{"compound": "GaAl2B2P5", "space_group": "R3m", "method": "PET-OMat-S (machine-learned potential)", "G_VRH [GPa]": 59.03, "Hill Young's modulus EH [GPa]": 147.8, "elastic stiffness c11 [GPa]": 172.7, "elastic stiffness c12 [GPa]": 51.65, "elastic stiffness c13 [GPa]": 54.20, "elastic stiffness c33 [GPa]": 236.2}